r2SCAN predicts that Ga4Sc2Sr (Immm) has a states at the Fermi level of 0.54 per eV per atom. r2SCAN gives ZrScN2 (R-3m) a states at the Fermi level of 0.24 per eV per atom. r2SCAN predicts that Ag4Sc3Ge4 (Immm) has a states at the Fermi level of 0.26 per eV per atom. r2SCAN predicts that La2Au6Al3 (R-3c) has a states at the Fermi level of 0.50 per eV per atom. r2SCAN gives Cu4MnMg (F-43m) a states at the Fermi level of 0.44 per eV per atom. r2SCAN+rVV10 gives GaSrBa (I4mm) a states at the Fermi level of 0.65 per eV per atom. r2SCAN predicts that Al13Os4 (C2/m) has a states at the Fermi level of 0.27 per eV per atom. r2SCAN+rVV10 predicts that Hf3CBi2 (Immm) has a states at the Fermi level of 0.49 per eV per atom. r2SCAN gives In2Cu2Mg (Pmmn) a states at the Fermi level of 0.28 per eV per atom. r2SCAN predicts that Ti7S12 (P-1) has a states at the Fermi level of 0.44 per eV per atom. r2SCAN predicts that IrZr3 (I-42m) has a states at the Fermi level of 1.00 per eV per atom. r2SCAN gives Ir9ZrSc2 (P4/mmm) a states at the Fermi level of 1.04 per eV per atom. r2SCAN gives Sn4FeMg (I4/mcm) a states at the Fermi level of 0.26 per eV per atom. r2SCAN gives AlHf6P2 (P-62m) a states at the Fermi level of 0.23 per eV per atom. r2SCAN gives Mg2Ca10Sr (Fmmm) a states at the Fermi level of 1.12 per eV per atom. r2SCAN gives Ga2Cu2CaSr (P-3m1) a states at the Fermi level of 0.65 per eV per atom. r2SCAN predicts that Ga6HfY (P4/mmm) has a states at the Fermi level of 0.26 per eV per atom. r2SCAN predicts that Mn2Sc2Ge2C (I4/mmm) has a states at the Fermi level of 0.44 per eV per atom. r2SCAN gives ZnIr2TiLa (I-4m2) a states at the Fermi level of 0.48 per eV per atom. r2SCAN+rVV10 gives VOTe (Pmmn) a states at the Fermi level of 0.31 per eV per atom. r2SCAN+U predicts that Ni3O5B (Pbam) has a states at the Fermi level of 0.13 per eV per atom. r2SCAN gives AlZnZr2 (I4/mmm) a states at the Fermi level of 0.76 per eV per atom. r2SCAN predicts that Au3Rh2La2 (C2/m) has a states at the Fermi level of 0.43 per eV per atom. r2SCAN predicts that CrMgSc2C (P4/mmm) has a states at the Fermi level of 0.30 per eV per atom. r2SCAN predicts that MgNiGa4 (Cmcm) has a states at the Fermi level of 0.30 per eV per atom. r2SCAN gives VCo2Al3 (P4/mmm) a states at the Fermi level of 0.32 per eV per atom. r2SCAN predicts that BaPdAgAu (R3m) has a states at the Fermi level of 0.40 per eV per atom. r2SCAN predicts that Mg3Al5 (P63/mmc) has a states at the Fermi level of 0.29 per eV per atom. r2SCAN predicts that Au6ZnGa2 (C2/m) has a states at the Fermi level of 0.26 per eV per atom. r2SCAN gives GaNi2ScCa (Imm2) a states at the Fermi level of 0.74 per eV per atom. r2SCAN+rVV10 predicts that Cu2NiBa8 (C2/m) has a states at the Fermi level of 0.73 per eV per atom. r2SCAN gives SnCo5Sc2Si2 (P4/mbm) a states at the Fermi level of 0.33 per eV per atom.